First-principles data

Q: What does r2SCAN+rVV10//rev-vdW-DF2 give for CCHCCHCO* dissociation into CHCCHC* and CO* on Ir(111) (remark: not checked against measurements)?
A: The energy of reaction with all species adsorbed separately is -0.83 eV.

Q: What does transition-state theory on RPBE with PBEsol's prefactor give for a single Ru adatom on one layer of pseudomorphic Co on Ru(0001) (remark: not checked against measurements; the adatom is metastable, as it's lower once it enters or rearranges the surface; it's partly embedded in the top layer; functionals disagree on its spin; the added element's arrangement is assumed; the prefactor is assumed, and may be tenfold off)?
A: The Γex per path for adatom exchange with a surface atom at 25 °C is 5.4e+06 s⁻¹, the Γex per path for adatom exchange with a surface atom at 100 °C is 8.8e+07 s⁻¹, the Γex per path for adatom exchange with a surface atom at 250 °C is 2.1e+09 s⁻¹ and the Γex per path for adatom exchange with a surface atom at 400 °C is 1.3e+10 s⁻¹.

Task: estimate the HSE06-D3(BJ)//r2SCAN+rVV10 with a ωB97M-V cluster correction result for the reaction Cl(g) + H* → HCl(g) (abstraction by a radical) at a surface Si atom at a step's edge on H-terminated Si(001)-(2×1) with nonrebonded SB steps (4.73 nm² simulation cell) (remark: not checked against measurements; an electron probably moves on adsorption; other bonds change too; the surface has already gained unpaired spins).
Answer: binding energy before reaction (negative if bound) -1.81 eV

Q: What does rev-vdW-DF2 give for vanadium tetrafluoride (No. 14) (remark: not checked against measurements; has imaginary modes; open d shells are described poorly without a U)?
A: The heat of formation at 298 K from solid vanadium and F2 gas at 1 bar, with harmonic phonons is -2.867 eV per atom.

Task: estimate the PBE0-D3(BJ) on r2SCAN+rVV10 geometries result for the reaction Si-O + H2O → Si-OH + H-O of one molecule with one Si-O bond in non-crystalline ZrSiO4 (lowest obtained in a survey of bonds of the same type) (remark: the same calculation in r2SCAN+rVV10 missed its lab check on reaction energies; a learned potential made the glass; the search is unsure in glasses with a metal; the attacked bond doesn't fully break).
Answer: ΔE_rxn (vs. free molecule + empty glass, negative = favourable) -0.82 eV

Task: estimate the harmonic transition-state theory on r2SCAN+rVV10//rev-vdW-DF2 result for Ti(CH3)* dissociation to Ti* + CH3* over N/Ti-terminated TiN(100) (remark: the same calculation in rev-vdW-DF2 missed its lab check on barriers).
Answer: log10(k1/s⁻¹), forward step, T = 200 °C -0.1, log10(k1/s⁻¹), forward step, T = 300 °C 2.3, log10(k1/s⁻¹), forward step, T = 400 °C 3.9 and lg(k_rev/s⁻¹) at 300 °C, site-normalised, unit coverages 11.7

Task: estimate the r2SCAN+rVV10//rev-vdW-DF2 result for the reaction Al(N(CH3)2)2(Cp)* → Al(N(CH3)2)2* + (Cp)* on Al/Sc-terminated Al3Sc(111) (remark: the same calculation in rev-vdW-DF2 missed its lab check).
Answer: activation energy from the adsorbed reactant 0.31 eV and apparent activation barrier, referenced to the gas-phase reactant -1.89 eV

Task: estimate the r2SCAN+rVV10 result for diamond (100) surface, initially bare with (2×1) symmetric dimers, with 15.8 × 10¹⁴ F atoms/cm² adsorbed (in-plane supercell area: 1.01 nm2) (remark: r2SCAN+rVV10's magnetism here may be an artefact).
Answer: pre-modification mean Bader charge of surface C that becomes bonded to 1 added F -0.04 e, mean net atomic charge (Bader) after modification, surface C with 1 added F neighbors 0.65 e, initial mean bond distance to back-bonded C neighbors, intact bonds, for surface C that takes up 1 added F 1.469 angstrom and average length of the unbroken C–C back bonds after surface modification, for surface C atoms with 1 added F attached 1.566 angstrom

Task: estimate the rev-vdW-DF2 result for Ta(HN(CH3)2)(N(CH3)2)2(NH2) adsorbed on N-terminated ε-TaN(10-11).
Answer: shortest Ta–N bond length between adsorbate and surface 2.32 angstrom, d_min(Ta_ads-Ta_surf) 2.85 angstrom, shortest N–Ta bond length between adsorbate and surface 2.20 angstrom, maximum Ta-N bond length within the adsorbate 2.39 angstrom and maximum C-N bond length within the adsorbate 1.49 angstrom

Task: estimate the r²SCAN result for hydrogen interstitial defect in amorphous In-Ga-Zn oxide of metal composition In:Ga:Zn = 2:1:1 (charge state 0, H bonded to In (1.86 Å), closest O 2.43 Å away from H) (remark: a learned potential made the glass).
Answer: net Bader charge of H -0.21 e

Task: estimate the ωB97M-V/SMD//B3LYP-D4 result for the aqueous reaction of water with the SiGe model cluster GeH(SiH3)2-SiH3 that breaks the Ge–Si bond (direct mechanism in pure water, no adduct, 3 extra explicit H2O) (remark: this method missed its lab check; ωB97M-V's barriers for Ge and SiGe are far above those from measured etch rates).
Answer: Gibbs free energy barrier at 25 °C (largest rise from the reactants or any preceding minimum) 200.9 kJ mol⁻¹ and log₁₀(k_TST/s⁻¹) per bond (pure H₂O, 25 °C) -22.4

Task: estimate the RPBE ΔSCF on r2SCAN+rVV10 geometries result for a C atom (bonded to 3 H and C; one of 4 alike) of gaseous bis(1-dimethylamino-2-methyl-2-propoxo)tin (Sn(dmamp)2) (free molecule).
Answer: EB(C 1s) (E_vac = 0, calibrated to one experimental line) 289.67 eV and XPS chemical shift of C 1s vs. C bonded to 4 H in CH4(g) -1.17 eV

Task: estimate the transition-state theory on optB88-vdW//r2SCAN+rVV10 result for the reaction [C2H3O2]* + Ru(dmbd)(CO)3 → [C2H3O2]Ru(dmbd)(CO)2* + CO (Ru(dmbd)(CO)3 = tricarbonyl(2,3-dimethylbutadiene)ruthenium) at a full inhibitor layer of acetic acid (bound by AcOH + OH* → C2H3O2* + H2O; 3.4 per nm²) on amorphous SiO2 with 4.1 OH per nm² (1.45 nm² cell, gas at 10 Pa) (remark: not checked against measurements; an unconfirmed saddle; one patch of a glass that a learned potential made; the slab has a lower form; with estimated vibrations).
Answer: log10 of the site-normalized net reaction rate in s⁻¹ at 150 °C, with competing channels neglected -8.9, log10 of the site-normalized net reaction rate in s⁻¹ at 250 °C, with competing channels neglected -7.3 and log10 of the site-normalized net reaction rate in s⁻¹ at 350 °C, with competing channels neglected -6.2

Q: What does r²SCAN give for a Ga atom (bonded to 4 O; 3.09 Å from the defect) at interstitial H (charge -1; as H on metal; nearest metals Zn at 1.7 Å, Ga at 1.7 Å, Ga at 3.1 Å, In at 3.4 Å and In at 3.4 Å) in amorphous InGaZnO4 (remark: not checked against measurements; a learned potential made the glass; usually not the lowest form at this charge; includes a lasting rearrangement of the glass; without the cell's charged background, about 0.2 eV higher per unit of positive charge; with the core hole its sign may differ)?
A: The initial-state contribution to the Ga 1s binding energy shift from the average over Ga atoms in the defect-free film is 0.20 eV and the initial-state Ga 1s core-level binding energy shift relative to the same atom in the defect-free structure is -0.14 eV.

Task: estimate the r2SCAN with semicore states result for an O atom (bonded to 1 Ga and 2 Zn at 1.86 to 1.99 Å) in amorphous mixed oxide of indium, gallium and zinc in the atomic proportions 1:3:6 (quenched sample no. 2, free of defects) (remark: such values missed their lab check; a learned potential made the glass).
Answer: ¹⁷O C_Q 4.26 MHz

Q: What does PBE0-D3(BJ)//ωB97X-D3(BJ) give for the reaction AlH(CH3)2(g) + SiH3N(CH3)2(g) → AlH(N(CH3)2)(CH3)(g) + SiH3CH3(g) (remark: not checked against measurements)?
A: The ΔrH(298 K) is -50.7 kJ mol⁻¹.

Q: What does r2SCAN+rVV10 with PBEsol's Born charges and ε∞ give for the 8-formula-unit anatase TiO2 cell containing 1 Sc_Ti and 1 Cl_O (most stable of the configurations tested, unstressed P1 structure, axes as in ideal anatase with a ≤ b, single-domain constant-strain values at 0 K) (remark: this method missed its lab check; a very soft mode makes the permittivity uncertain along one axis; functionals give different space groups; the cell is polar, so this may be a frozen ferroelectric's response)?
A: The mean static dielectric constant ε0 is 80.1, the total (electronic + ionic) dielectric constant along a is 48.5, the b-axis static dielectric constant is 166 and the εc(0) is 26.2.

Q: What does ωB97M-V/SMD//B3LYP-D4 with 12 explicit outer waters and a learned potential's vibrations give for the aqueous conversion of [Zn(C4H4O6)(H2O)5] (octahedral, singlet, ligand bound by 1 carboxyl O, protonated at alcohol O ×2) to [Zn(C4H4O6)(H2O)3] (octahedral, singlet, ligand bound by 1 alcohol OH and 2 carboxyl O, protonated at alcohol O and coordinated alcohol O) (balanced by liquid water; ligand, in any protonation state: L-tartrate) (remark: not checked against measurements; unsure by about 10 kJ/mol)?
A: The standard ΔG at 25 °C is 8.0 kJ mol⁻¹.

Q: What does optB88-vdW//r2SCAN+rVV10 give for the reaction WCl5 → WCl4* + Cl* on amorphous HfO2 with 6.7 OH per 100 Å² of surface (1.19 nm² periodic slab model) (remark: r2SCAN+rVV10 missed its lab check on barriers; a higher saddle may lie on the way; one patch of a glass that a learned potential made; other bonds change too)?
A: The TS energy relative to separated reactants is -2.46 eV.

Task: estimate the r2SCAN+rVV10 result for the reaction Ge-H* + GeH4 → Ge-GeH3* + H2 on Ge(100)-(2×1), with one H on each dimer atom (1.28 nm² cell) (remark: this method missed its lab check on barriers; other bonds change too).
Answer: ΔE‡ (from the adsorbed state) 1.84 eV and TS energy relative to separated reactants 1.63 eV

Task: estimate the HSE result for an oxygen divacancy in A-lanthanum oxide (charge -3, spin 3/2, on the O site with 4 La at a mean 2.39 Å and the O site with 4 La at a mean 2.39 Å, about C2h symmetry, nucleus: O with 4 La at 2.31 to 2.42 Å, 2.4 Å from the atom with the most spin, mean of 4 alike) (remark: the ground state is unsure).
Answer: ¹⁷O A-tensor eigenvalue of smallest magnitude 0.91 MHz, oxygen-17 hyperfine interaction tensor eigenvalue with the middle absolute value -1.32 MHz, largest-magnitude principal value of the ¹⁷O hyperfine tensor -3.27 MHz and core-polarization contribution to the ¹⁷O isotropic hyperfine coupling constant 1.35 MHz

Task: estimate the r2SCAN+rVV10 result for butanal adsorbed on W(110), with half a layer of O in threefold hollows (2×1) (molecularly adsorbed at 0.88 per nm²).
Answer: total Bader charge summed over the adsorbate atoms, net of nuclear charge -0.83 e and ΔWF on adsorption -0.25 eV

Q: What does a collision-limit estimate on r2SCAN-D4//PBE0-D3(BJ) with Lindemann falloff give for the gas-phase reaction Hdmap → CH3N(CH2)CH3 + CH3CHOH (Hdmap: 1-dimethylamino-2-propanol) (remark: not checked against measurements)?
A: The log10 of an upper bound on the rate constant in s⁻¹ at 300 °C, in 100 Pa of N2 is -6.0.

Q: What does LC-ωPBE-D3(BJ)/SMD//B3LYP-D4 with no outer waters and a literature proton hydration energy give for the aqueous equilibrium [Al(C6H5O7)(H2O)3] ⇌ [Al(C6H5O7)(OH)(H2O)2]⁻ + H⁺ (ligand, in any protonation state: citrate) (remark: the same calculation in ωB97M-V/SMD missed its lab check; the method's mean absolute error on like measurements is 4.1 log units)?
A: The pKa value at 25 °C is 5.4.